| formula | space group | theory | enthalpy of formation [eV atom⁻¹] |
|---|---|---|---|
| BiSc2F3 | P6_3/mmc | r2SCAN+rVV10 | -2.90 |
| In2Al3N5 | P21 | r2SCAN meta-GGA | -1.00 |
| MgVSi2O6 | C2/c | r2SCAN+U | -2.94 |
| ZnFeInO4 | P2_1/m | r2SCAN+U | -1.78 |